Simulation summary

monoclinic HfO2 in P21/c, Sn on Hf's site next to a vacancy of O, on the O site with 3 Hf neighbours at a mean 2.08 Å, net spin 0 μB at charge 0 and 1 μB at charge -1 / r²SCAN (remark: the host also self-traps holes; such energies were too low in their lab check) / photon energy of vertical emission on hole capture at charge -1, if radiative: 3.05 eV